DFT results

Calculations on Si substituting for As in Cu3As2O8 (P-1) (1 in 4) with WC (remark: not the ground state; doubtful: the moment doesn't fit the electron count, so bands are partly filled on this k-mesh) yield a net spin moment of the cell of 1.869 μB and a largest spin moment on one atom of 0.521 μB.
Calculations on a F substitutional on O (FO) (site 1 of 3) in lithium manganate(V) (Pmn21) (6.25% F substitution) with r²SCAN+rVV10 yield a net spin moment of the cell of 9 μB and a largest spin moment on one atom of 2.421 μB.
Calculations on a neutral Mg vacancy (site 1 of 4) in CdMg4ZnO6 (Cm) (36-atom cell) with GGA-PBEsol yield a net spin moment of the cell of 2 μB and a largest spin moment on one atom of 0.304 μB.
With GGA-PBEsol, we obtain for a neutral In-on-I antisite (site 1 of 3) in TlIn4I5 (R-3m) (30-atom cell) a net spin moment of the cell of 2 μB and a largest spin moment on one atom of 0.308 μB.
With r²SCAN, we obtain for Cl substituting for O (next to 5 Li and 1 Ru) in Li3RuO4 (P2/c) (1 in 16) a net spin moment of the cell of 1 μB and a largest spin moment on one atom of 1.658 μB.
With WC, we obtain for a neutral Al monovacancy (VAl) in magnesium aluminum niobium oxide Mg4AlNbO8 (F-43m) (56-atom supercell) a net spin moment of the cell of 3 μB and a largest spin moment on one atom of 0.607 μB.
With LDA, we obtain for a Si substitutional on Ga (SiGa) (site 4 of 5) in In3Ga5Se6S2 (Pm) (substitution level 1/10) (remark: doubtful) a net spin moment of the cell of 0.111 μB and a largest spin moment on one atom of 0.041 μB.
Calculations on a Pb substitutional on In (PbIn) (site 3 of 4) in In3N2P (R3) (substitution level 1/12) with GGA-PBEsol (remark: doubtful: the moment doesn't fit the electron count, so bands are partly filled on this k-mesh) yield a net spin moment of the cell of 0.876 μB and a largest spin moment on one atom of 0.122 μB.
With GGA-PBEsol, we obtain for a Hg substitutional on In (HgIn) (site 1 of 3) in indium aluminum arsenide In5Al2As7 (I-4m2) (substitution level 1/10) (remark: doubtful) a net spin moment of the cell of 0.333 μB and a largest spin moment on one atom of 0.048 μB.
With r²SCAN, we obtain for a Mn substitutional on Sc (MnSc) (14-fold site) in intermetallic Mg5Sc3 (Cmmm) (substitution level 1/12) (remark: doubtful) a net spin moment of the cell of 2.571 μB.
Calculations on a Ga substitutional on Mg (GaMg) (site 1 of 2) in magnesium orthosilicate (P-3m1) (substitution level 1/12) with r²SCAN+rVV10 yield a net spin moment of the cell of 1 μB and a largest spin moment on one atom of 0.395 μB.
With LDA, we obtain for a neutral Al monovacancy (VAl) (site 4 of 4) in Ga4Al4As7Sb (Cm) (32-atom supercell) (remark: doubtful) a net spin moment of the cell of 0.222 μB and a largest spin moment on one atom of 0.043 μB.
Calculations on a neutral In vacancy (site 1 of 2) in NaScIn2Cl6 (R3) (30-atom cell) with GGA-PBEsol (remark: doubtful: the moment doesn't fit the electron count, so bands are partly filled on this k-mesh) yield a net spin moment of the cell of 0.778 μB and a largest spin moment on one atom of 0.272 μB.
Calculations on a Mn substitutional on Cu (MnCu) (site 2 of 2) in rubidium copper titanium telluride Rb2Cu2TiTe4 (C222) (substitution level 1/8) with r²SCAN yield a net spin moment of the cell of 4 μB and a largest spin moment on one atom of 4.176 μB.
Calculations on a neutral As vacancy (next to 3 Al and 1 In) in InGaAlAs3 (P3m1) (24-atom cell) with r²SCAN+D3(BJ) (remark: doubtful: the moment doesn't fit the electron count, so bands are partly filled on this k-mesh) yield a net spin moment of the cell of 0.778 μB and a largest spin moment on one atom of 0.049 μB.
With BLYP, we obtain for an In substitutional on Zn (InZn) in francium zinc arsenide FrZnAs (P63/mmc) (substitution level 1/8) (remark: doubtful) a net spin moment of the cell of 0.112 μB and a largest spin moment on one atom of 0.014 μB.